DFT results

compound	space group	case	method	average DOS within approximately ±0.4 eV of the Fermi level [states/eV per atom]	near-E<sub>F</sub> spin polarization [%]	total spin magnetic moment of the cell [Bohr magnetons]	maximum site-projected spin moment [Bohr magnetons]
Al<sub>4</sub>Pt<sub>2</sub>Co	R-3m, No. 166	Al<sub>i</sub><sup>0</sup> center, 28-atom cell	r²SCAN+rVV10	0.252	28.52	2.583	1.215